Simulation summary

crystal; system; theory; remark; result
gas-phase abstraction from Ga(CH3)3 by atomic hydrogen to form Ga(CH2)(CH3)2 and H2; -; CCSD(T)//ωB97X-D3(BJ); "the same calculation in ωB97M-V missed its lab check on activation energies; its basis overbinds saddles with such heavy atoms, so the barrier is probably too low"; enthalpy of the doublet transition state relative to the separated reactants at 298 K 31.0 kJ/mol
the gas-phase reaction Pt(CH3)3Cp → Pt(CH3)Cp + C2H6; -; ωB97M(2)//PBE0-D3(BJ); the same calculation in ωB97M-V missed its lab check on main-group barriers; enthalpy barrier at 298 K for one step 196.7 kJ/mol
the gas-phase reaction AlH(CH3)Cl → AlCl + CH4; -; RPBE//PBE0-D3(BJ); the same calculation in ωB97M-V missed its lab check on main-group barriers; enthalpy barrier at 298 K for one step 296.2 kJ/mol
protolytic elimination of HCl from MoO2Cl2 + HCOOH to form MoO2(HCOO)Cl in the gas phase; -; PW6B95-D3(BJ)//ωB97X-D3(BJ); the same calculation in ωB97M-V missed its lab check on activation energies; singlet TS enthalpy relative to isolated reactants (T = 298 K) 27.7 kJ/mol
gas-phase reaction MoO2Br2 + Si(OOH)(OSiH3)3 → MoO(OOSi(OSiH3)3)(OH)Br2; "second reactant: a molecular model of a hydroperoxide; surface modeled: silica"; PW6B95-D3(BJ)//ωB97X-D3(BJ); "not checked against measurements; another of the model's groups binds in the highest saddle, which may lie too low"; singlet TS enthalpy relative to isolated reactants (T = 298 K) 48.1 kJ/mol
the gas-phase silylation CuCl + SiH2Cl2 → Cu(SiHCl2) + HCl; -; PW6B95-D3(BJ)//ωB97X-D3(BJ); not checked against measurements; singlet TS enthalpy relative to isolated reactants (T = 298 K) 82.8 kJ/mol
the gas-phase reaction Co(Me-amd)2 → Co(Me-amd)(CH3) + CH3NCNCH3; Me-amd: N,N'-dimethylacetamidinate; ωB97M-V//PBE0-D3(BJ); "this method missed its lab check on main-group barriers; a ground state's spin is unsure; a bond opens before this saddle, over an unknown barrier"; enthalpy barrier at 298 K for one step 238.7 kJ/mol
gas-phase reaction Zn(iPr)2 + HF → Zn(iPr)F + C3H8; -; ωB97M(2)//PBE0-D3(BJ); "not checked against measurements; the barrier from the reactants' complex may be much higher"; single-step enthalpy of the transition state relative to separated reactants at 298 K 36.0 kJ/mol
the gas-phase reaction SiH2Me2 + HF → SiH2MeF + CH4; -; CCSD(T)//PBE0-D3(BJ); "not checked against measurements; the barrier from the reactants' complex may be much higher"; single-step enthalpy of the transition state relative to separated reactants at 298 K 153.4 kJ/mol
the gas-phase reaction TeH(OEt) → Te + EtOH; -; ωB97M(2)//PBE0-D3(BJ); "not checked against measurements; the products need a change of spin"; one-step enthalpic barrier at 298 K 156.5 kJ/mol
Ru(dmbd)(CO)2(g) + H2O(g) → RuH(dmbd)(OH)(CO)2(g) (oxidative addition); dmbd: 2,3-dimethylbutadiene; PW6B95-D3(BJ)//ωB97X-D3(BJ); "the same calculation in ωB97M-V missed its lab check on activation energies; part of the path wasn't followed, so the barrier may be higher"; singlet TS enthalpy relative to isolated reactants (T = 298 K) 101.5 kJ/mol
formation of IrH(OH)Cl(CO)2 from IrCl(CO)2 and H2O by gas-phase oxidative addition; -; ωB97M-V//ωB97X-D3(BJ); this method missed its lab check on activation energies; singlet TS enthalpy relative to isolated reactants (T = 298 K) 32.2 kJ/mol
formation of IrH(NH2)Cl(CO)3 from IrCl(CO)3 and NH3 by gas-phase oxidative addition; -; PW6B95-D3(BJ)//ωB97X-D3(BJ); the same calculation in ωB97M-V missed its lab check on activation energies; singlet TS enthalpy relative to isolated reactants (T = 298 K) 176.4 kJ/mol
gas-phase reaction Ni(dmamp)2 + HF → NiF(dmamp) + Hdmamp; dmamp: 1-dimethylamino-2-methyl-2-propoxo; ωB97M-V//PBE0-D3(BJ); "not checked against measurements; the saddle lies below the separated products; a ground state's spin is unsure; spin-contaminated; the reactants first form a complex; the products need a change of spin; the barrier from the reactants' complex may be much higher"; "single-step enthalpy of the transition state relative to separated reactants at 298 K -32.1 kJ/mol; one-step Gibbs activation energy at 298 K and 1 bar with respect to the free reactants 10 kJ/mol; one-step Gibbs activation energy at 500 K and 1 bar with respect to the free reactants 39 kJ/mol; one-step Gibbs activation energy at 700 K and 1 bar with respect to the free reactants 68 kJ/mol"
the gas-phase oxidative addition RhCp(CO) + CH3CH2I → Rh(C2H5)CpI(CO); -; ωB97M-V//ωB97X-D3(BJ); "this method missed its lab check on activation energies; backside and radical paths weren't searched"; singlet TS enthalpy relative to isolated reactants (T = 298 K) -14.8 kJ/mol
gas-phase reaction AuMe3(PMe3) + H2O → AuMe2(OH)(PMe3) + CH4; -; r2SCAN-D4//PBE0-D3(BJ); "not checked against measurements; the barrier from the reactants' complex may be much higher"; single-step enthalpy of the transition state relative to separated reactants at 298 K 115.9 kJ/mol
gas-phase reaction CH2F2 → CHF + HF; -; RPBE//PBE0-D3(BJ); "the same calculation in ωB97M-V missed its lab check on main-group barriers; the saddle lies below the separated products"; enthalpy barrier at 298 K for one step 286.2 kJ/mol
gas-phase abstraction Ru(C2H5)Cp(CO)2 + CH3 → Ru(CH3CH)Cp(CO)2 + CH4; -; ωB97M-V//ωB97X-D3(BJ); this method missed its lab check on activation energies; enthalpy of the doublet transition state relative to the separated reactants at 298 K 35.8 kJ/mol
homogeneous gas reaction in which Co(CH2CHCH2)(CO)3 and SiH2Cl2 swap ligands to yield CoH(CO)3 and SiHCl2CH2CHCH2; -; ωB97M-V//ωB97X-D3(BJ); "not checked against measurements; part of the path wasn't followed, so the barrier may be higher"; singlet TS enthalpy relative to isolated reactants (T = 298 K) 95.8 kJ/mol
vapor-phase SiH2 insertion into a bond of Ta(CH3)3Cl2 producing Ta(SiH2CH3)(CH3)2Cl2; -; CCSD(T)//ωB97X-D3(BJ); "the same calculation in ωB97M-V missed its lab check on activation energies; a lower saddle may exist; its basis overbinds saddles with such heavy atoms, so the barrier is probably too low"; singlet TS enthalpy relative to isolated reactants (T = 298 K) 15.1 kJ/mol
gas-phase reaction AlMe2(O2CH) → AlHMe2 + CO2; -; PBE0-D3(BJ); "not checked against measurements; the saddle lies below the separated products"; "one-step enthalpic barrier at 298 K 178.5 kJ/mol; molar entropy of activation for one step at 298 K and 1 bar 11 J/(mol K)"
the gas-phase reaction MoOF4 + Si(CH3)(OSiH3)3 → MoO(CH3)F3 + SiF(OSiH3)3; "second reactant: a molecular model of a methyl; surface modeled: a low-k organosilicate"; ωB97M-V//ωB97X-D3(BJ) (ωB97X-V for some structures); "not checked against measurements; another of the model's groups binds in the highest saddle, which may lie too low"; singlet TS enthalpy relative to isolated reactants (T = 298 K) 146.3 kJ/mol
gas-phase reaction Ir(Me-amd)(chd) + NH3 → Ir(NH2)(chd) + HMe-amd; Me-amd: N,N'-dimethylacetamidinato, chd: 1,3-cyclohexadiene; ωB97M(2)//PBE0-D3(BJ); "not checked against measurements; the saddle lies below the separated products; the reactants first form a complex; the barrier from the reactants' complex may be much higher"; single-step enthalpy of the transition state relative to separated reactants at 298 K -8.3 kJ/mol
homogeneous gas reaction in which SnCl4 and SiH2I2 swap ligands to yield SnCl3I and SiH2ClI; -; CCSD(T)//ωB97X-D3(BJ); "not checked against measurements; its basis overbinds saddles with such heavy atoms, so the barrier is probably too low"; singlet TS enthalpy relative to isolated reactants (T = 298 K) 101.1 kJ/mol
the gas-phase addition WOF4 + SiH4 → WH(SiH3O)F4; -; PBE0-D3(BJ)//ωB97X-D3(BJ); not checked against measurements; singlet TS enthalpy relative to isolated reactants (T = 298 K) 100.3 kJ/mol
the gas-phase reaction HiPr-amd → CH3CH(CH3)NHC(CH3)NH + CH3CHCH2; HiPr-amd: N,N'-diisopropylacetamidine; CCSD(T)//PBE0-D3(BJ); the same calculation in ωB97M-V missed its lab check on main-group barriers; enthalpy barrier at 298 K for one step 272.2 kJ/mol
gas-phase reaction Te(OiPr)2 + H2O → Te(OH)(OiPr) + iPrOH; -; ωB97M-V//PBE0-D3(BJ); "not checked against measurements; the barrier from the reactants' complex may be much higher"; "single-step enthalpy of the transition state relative to separated reactants at 298 K 59.2 kJ/mol; one-step Gibbs activation energy at 298 K and 1 bar with respect to the free reactants 106 kJ/mol; one-step Gibbs activation energy at 500 K and 1 bar with respect to the free reactants 138 kJ/mol; one-step Gibbs activation energy at 700 K and 1 bar with respect to the free reactants 170 kJ/mol"
gas-phase ligand exchange NbH3Cp2 + SiH3N(CH3)2 → NbH2(N(CH3)2)Cp2 + SiH4; -; PW6B95-D3(BJ)//ωB97X-D3(BJ); not checked against measurements; singlet TS enthalpy relative to isolated reactants (T = 298 K) 126.5 kJ/mol
gas-phase reaction GaCp + H2O → Ga(OH) + CpH; -; r2SCAN-D4//PBE0-D3(BJ); "not checked against measurements; the barrier from the reactants' complex may be much higher"; single-step enthalpy of the transition state relative to separated reactants at 298 K 52.8 kJ/mol
gas-phase reaction ZrCl3(NiPr2) → ZrHCl3 + iPrN=CMe2; -; PBE0-D3(BJ); "not checked against measurements; the saddle lies below the separated products"; "one-step enthalpic barrier at 298 K 170.3 kJ/mol; molar entropy of activation for one step at 298 K and 1 bar -2 J/(mol K)"
gas-phase reaction AsH2(NHtBu) → AsH2(NH2) + Me2C=CH2; -; ωB97M(2)//PBE0-D3(BJ); not checked against measurements; one-step enthalpic barrier at 298 K 285.1 kJ/mol
gas-phase reaction SiHMe(OEt)2 + H2O → SiMe(OH)(OEt)2 + H2; -; r2SCAN-D4//PBE0-D3(BJ); "not checked against measurements; the barrier from the reactants' complex may be much higher"; single-step enthalpy of the transition state relative to separated reactants at 298 K 110.5 kJ/mol